Calculated properties

Calculations on the (132) ScPt2Si surface (Cmcm) with r2SCAN meta-GGA yield a workfunction of 4.1 eV.